First-principles data

Crystal  Symmetry  System  Theory  Remark  Surface energy γ [J m⁻²]
(111) LiCu<sub>3</sub>S<sub>2</sub> surface  Pn-3m  -  r2SCAN meta-GGA  -  0.22
(310) Ba<sub>2</sub>NiGe<sub>2</sub> surface  Cmmm  non-spin-polarized  r2SCAN meta-GGA  -  0.66
(010) LaMgGe surface  Cmcm  -  r2SCAN meta-GGA  -  0.14
(11-20) MgGaSbTe surface  R3m  -  r²SCAN+rVV10  -  0.55
(20-25) Ce<sub>2</sub>Os<sub>3</sub>Si surface  R-3m  -  r2SCAN meta-GGA  perhaps lowered by a distortion  1.62
(100) Nb<sub>3</sub>Ag surface  Pm-3n  -  r2SCAN meta-GGA  -  2.24
BaB6  Pm-3m  (100) surface  r²SCAN+rVV10  -  2.67
(100) Nb<sub>9</sub>O surface  Im-3m  -  r2SCAN meta-GGA  -  2.39
(0001) molybdenum(VI) oxide surface  P-62m  -  r2SCAN meta-GGA  -  0.41
(001) Li<sub>2</sub>In<sub>4</sub>GaAlSb<sub>4</sub>Te<sub>4</sub> surface  P-42m  -  r²SCAN+rVV10  -  0.39
(0001) Zr<sub>14</sub>C<sub>10</sub>O<sub>2</sub>N<sub>3</sub> surface  P-3m1  -  r2SCAN meta-GGA  -  0.25
(11-1) Al<sub>2</sub>Si<sub>2</sub>O<sub>7</sub> surface  C2/c  -  r2SCAN meta-GGA  -  1.12
(130) Lu<sub>2</sub>NiSn<sub>6</sub> surface  Cmmm  non-spin-polarized  r2SCAN meta-GGA  -  0.83
(0001) Hf<sub>3</sub>ZrAsN<sub>4</sub>Te surface  P3m1  -  r2SCAN meta-GGA  -  0.47
Sc3TaFe8  P-4m2  (210) surface  r2SCAN meta-GGA  -  2.38
hexagonal CaAuC4 (0001)  P6/mmm, hexagonal  -  r2SCAN meta-GGA  -  0.29
(20-21) PtCu surface  P-6m2  -  DFT (PBEsol)  -  1.97
(100) pyrite copper disulfide surface  -  -  r2SCAN meta-GGA  -  0.28
(110) nickel(II) nitrate surface  P2<sub>1</sub>/c  -  r²SCAN+U+rVV10  -  0.48
(100) Ba<sub>2</sub>HfTiO<sub>6</sub> surface  Fm-3m  -  r2SCAN meta-GGA  -  1.20
(100) GeAs<sub>2</sub>O<sub>5</sub> surface  P2<sub>1</sub>  -  r2SCAN meta-GGA  -  0.11
(103) SrLa<sub>2</sub>Cu<sub>2</sub>O<sub>7</sub> surface  I4mm  -  r2SCAN meta-GGA  may be polar  1.32
Ta4Ni3Os3Rh2  Pm  (211) surface, no spin  r2SCAN meta-GGA  -  2.97
(118) RuIr<sub>2</sub>Zn<sub>9</sub> surface  I4/mmm  -  r2SCAN meta-GGA  -  1.39
Ni2PtGa3  P212121  (101) surface, no spin  r2SCAN meta-GGA  -  1.53
(0001) α-quartz germania surface  -  -  r2SCAN meta-GGA  -  0.84
(0001) KPtGa<sub>4</sub>Ge<sub>2</sub> surface  R-3m  -  r²SCAN+rVV10  -  0.57
(111) MgHf<sub>3</sub>O surface  Pm-3m  -  r²SCAN+rVV10  -  1.68
PdSe  P42/m  (110) surface  r2SCAN meta-GGA  -  0.73
ZrSn3O8  Cmmm  (010) surface  r2SCAN meta-GGA  -  1.19
(310) luzonite-type InGa<sub>3</sub>As<sub>4</sub> surface  -  -  r²SCAN+rVV10  -  0.93
TaMo  Pm-3m  (110) surface  r2SCAN meta-GGA  -  2.90